Simulation summary

Bi12TiO20 (I23) by r2SCAN → bulk modulus K 61 GPa